* BaY3Ru(001) surface (#51), 6.6 Å thick film: PBEsol E_vac − EF 2.72 eV